{"compound": "amorphous In-Ga-Zn-O (In:Ga:Zn = 2:3:1)", "system": "O atom (bonded to 1 In and 2 Ga; 2.98 Å from the defect) at an O vacancy (charge 0; the missing O was bonded to 1 In and 2 Ga; nearest metals Ga at 1.7 Å, Ga at 1.8 Å, In at 2.6 Å, In at 3.2 Å and Zn at 3.5 Å)", "method": "r2SCAN meta-GGA", "remark": "not checked against measurements; a learned potential made the glass; with the core hole its sign may differ", "initial-state ΔBE(O 1s) vs. the O mean in the defect-free film [eV]": -0.03, "initial-state O 1s core-level binding energy shift relative to the same atom in the defect-free structure [eV]": 0.04}
{"compound": "hafnon (hafnium(IV) silicate)", "system": "N on the O site neighboring F on the O site (N_O–F_O), charge -1, spin 1/2, about Cs symmetry, nucleus: Si with 1 N at 1.63 Å, 2 O at 1.65 Å and 1 Si at 2.64 Å, with the most spin", "method": "PBEsol on HSE06 geometries", "remark": "this charge is never the stable one", "spin density integrated over the atom's Voronoi cell [electrons]": 0.368}
{"compound": "monoclinic ZrO2", "space_group": "P21/c", "system": "Ir on Zr's site, charge -2, spin 1/2, about C1 symmetry, nucleus: Zr with 7 O at 2.05 to 2.34 Å, 3.63 Å from the atom with the most spin", "method": "PBEsol on HSE06 geometries", "remark": "not checked against measurements; this charge is never the stable one; the sign means little, as η is near 1", "quadrupolar coupling constant of ⁹¹Zr [MHz]": 27.6}
{"compound": "Si(110), with one H on each top Si atom", "system": "etch step (*Si)(*SiH)2Si• + Br2(g) → (*Si)(*SiH)2SiBr + Br(g) (the dangling bond taking Br from Br2), 1.25 nm² cell", "method": "RPBE//r2SCAN+rVV10", "remark": "not checked against measurements", "energy required to desorb the volatile reaction product [eV]": 0.27}
{"compound": "c-diindium trioxide", "system": "N on the O site neighboring Al on the In site (N_O–Al_In), charge 0, C1 symmetry, local vibrational mode: the 2nd highest of 3, in a phonon gap", "method": "r2SCAN meta-GGA", "fractional contribution to the kinetic energy of the mode from one oxygen atom located 1.95 Å from the defect aluminum": 0.03, "fractional contribution to the kinetic energy of the mode from one indium atom located 2.43 Å from the defect nitrogen": 0.02}
{"compound": "amorphous In-Ga-Zn oxide (In:Ga:Zn = 1:4:1)", "system": "nearest metal to an H on metal at an O vacancy holding two H (charge 0)", "method": "HSE06 on r2SCAN geometries", "remark": "such values missed their lab check; a learned potential made the glass; some sites include a lasting rearrangement of the glass", "⁷¹Ga nuclear quadrupole coupling constant C_Q (mean absolute value, 11 sites with Ga in that position) [MHz]": 23.5, "minimum absolute ⁷¹Ga quadrupolar coupling constant C_Q among 11 sites where that atom is Ga [MHz]": 17.8, "maximum absolute ⁷¹Ga quadrupolar coupling constant C_Q among 11 sites where that atom is Ga [MHz]": 29.3, "standard deviation (1σ) of the magnitude of the ⁷¹Ga quadrupolar coupling constant C_Q over 11 sites where that atom is Ga [MHz]": 4.3}
{"compound": "reaction MoCp2* + H* → Mo(Cp)* + CpH* on Si-terminated hexagonal MoSi2(10-11)", "method": "harmonic transition-state theory on RPBE//rev-vdW-DF2", "remark": "the surface itself rearranges; the path may rise further; only an estimate, as no saddle converged", "200 °C forward rate constant per site at unit coverages, log10(k/s⁻¹)": 0.1, "300 °C forward rate constant per site at unit coverages, log10(k/s⁻¹)": 2.5, "400 °C forward rate constant per site at unit coverages, log10(k/s⁻¹)": 4.2}
{"compound": "hydroxylated monoclinic HfO2(-111), with 2.3 terminal OH and 2.3 bridging OH per nm²", "system": "C atom (bonded to N and 3 C; one of 2 alike) of intact adsorbed W(NtBu)2(NMe2)2, coverage 0.57 per nm²", "method": "HSE06 ΔSCF on r2SCAN+rVV10 geometries", "remark": "its lab check passed, but had no case like this; at best metastable, as a reacted form is lower", "binding energy E_b of the carbon 1s level with respect to the vacuum level of the surface without adsorbates (calibrated to one measured line) [eV]": 291.18}
{"compound": "one In atom on free-standing monolayer h-BN with a single B vacancy, at 2% biaxial tension", "method": "HSE06+rVV10 on r2SCAN+rVV10 geometries", "remark": "the same calculation in r2SCAN+rVV10 missed its lab check", "relative energy of the deepest site (zero: adatom on pristine sheet) [eV]": -6.04, "transition-state energy of through-layer migration, adatom on the pristine layer as reference [eV]": -5.40}
{"compound": "wurtzite AlN doped with Hf (6.25% of cation sites), charge-compensated by cation vacancies (2.08% of cation sites)", "system": "(0001) film biaxially strained by +2%, one Al44Hf3N48 SQS, P reversal in 48 f.u., lowest path found, path unconstrained", "method": "DFT-LDA", "remark": "not checked against measurements", "ΔE_sw (switching barrier) [meV per formula unit]": 70.7}
{"compound": "gas-phase abstraction TS for Si(CH3)4 + Cl → Si(CH2)(CH3)3 + HCl", "system": "on the doublet surface", "method": "ωB97X-D3(BJ)", "imaginary-mode wavenumber (magnitude) [cm⁻¹]": 1020, "Hirshfeld charge of the first reactant fragment [e]": 0.19, "α minus β electron population on the first reactant's atoms": 0.65}
{"compound": "bare Pt(111)", "system": "ordered monolayer of the carboxylic acid C13H26O2 (R-COOH → RCOO* + ½ H2, R = dodecyl)", "method": "optB88-vdW on rev-vdW-DF2 geometries", "remark": "this kind of calculation missed its lab check", "surface density that minimises the energy per adsorbed molecule (3.75, 4.28 and 5 compared) [molecules/nm²]": 4.28}
{"compound": "α-Al2O3(0001) fluorinated to 5.1 terminal F and 5.1 bridging F per nm²", "system": "etch step *AlF2 + HCl(g) → *AlF2-Cl + H (on 1 O) (HCl splitting its H-Cl bond), 1.37 nm² surface cell", "method": "r2SCAN+rVV10", "calculated band gap of the thin slab before the reaction step, including surface states [eV]": 6.53, "calculated gap between the highest occupied and lowest unoccupied levels of the thin slab at the TS, including surface states [eV]": 6.36, "calculated electronic gap of the thin slab model with surface-bound products, counting surface states [eV]": 6.19}
{"compound": "cubic SrTiO3 (Pm-3m) with Ta on 6.25% of the Ti sites (1.0×10²¹ cm⁻³)", "system": "periodic array of neutral dopants, at the undoped r2SCAN lattice, no spin-orbit coupling", "method": "HSE06 on r2SCAN geometries", "remark": "not checked against measurements; forms that distort the whole host were lower", "E_V(doped) − E_V(undoped) with the host cores aligned [eV]": -0.078, "unfolded spectral weight of the valence band maximum [%]": 99, "fraction of the valence band edge state on tantalum [%]": 0.0, "doping-induced conduction band edge shift (aligned at the host cores) [eV]": 0.012, "Bloch spectral weight of the CB edge [%]": 99, "Ta contribution to the conduction band minimum [%]": 3.7}
{"compound": "a-InGaZnO4 (6.9 OH/nm²)", "system": "loss peak (mostly the O-H stretch of hydrogen-bonded OH bonded to Ga and In) in the infrared difference spectrum (after less before, reacting groups only, field normal to the surface, 20 cm-1 line width) of the step O-H* + O-MoO2Cl* → (O)2MoO2* + HCl (earlier: MoO2Cl2 binds at O-H and loses Cl as HCl), cell area 1.2 nm²", "method": "r2SCAN+rVV10", "remark": "such values missed their lab check in r2SCAN+rVV10; one small patch, and a learned potential made the glass; the product may have lower forms", "harmonic vibrational wavenumber ν̃ [cm⁻¹]": 3372}
{"compound": "polar o-Hf0.5Zr0.5O2 with 12.5% of the cations replaced by Ce", "system": "(001) layer biaxially strained by -2%, one Hf14Zr14Ce4O64 quasirandom cell, no configurational averaging", "method": "r2SCAN+rVV10", "avg. polar displacement of anions vs. ideal fluorite lattice sites [Å]": 0.276}